Computed values

ZrSi4C5 [R3m] / DFT (PBE) / formation energy per atom: -0.13 eV/atom
W2CoNi [P4/mmm, #123] / rSCAN (remark: not the ground state; doubtful) / formation energy per atom: 0.27 eV/atom
ordered Ba0.5Ca0.5TiO3 [Imm2, #44] / RPBE (remark: doubtful: it includes the strain energy of another functional's geometry) / formation energy per atom: -2.88 eV/atom
ordered PbHf0.5Ti0.5O3 [P4/mmm, #123], Pmmm prior to relaxation / TPSS (remark: doubtful: it includes the strain energy of another functional's geometry) / formation energy per atom: -2.48 eV/atom
Sr2SnPbO6 [Fm-3m] / WC (remark: doubtful: it includes the strain energy of another functional's geometry) / formation energy per atom: -1.97 eV/atom
AgInO2 [P3m1, #156] / MACE-MPA-0 (machine-learned potential) / formation energy per atom: -0.88 eV/atom
ordered Hg0.5Mg0.5Se0.5Te0.5 [R3m, #160] / SevenNet-l3i5+D3(BJ) (machine-learned potential) / formation energy per atom: -0.52 eV/atom
Zr3Si3N8 [P-6, #174] / DFT (PBE) / formation energy per atom: -1.09 eV/atom
In3As2Sb [I-4m2, #119] / DFT (PBE) / formation energy per atom: -0.18 eV/atom
Mg2Pb3S4Se [Imm2, #44] / DFT (PBEsol) / formation energy per atom: -0.82 eV/atom
TiZr2Si [R-3m, #166] / SevenNet-l3i5 (machine-learned potential) (remark: not the ground state) / formation energy per atom: -0.29 eV/atom
Ba2PbSnO6 [Fm-3m, #225] / DFT (PBEsol) / formation energy per atom: -2.06 eV/atom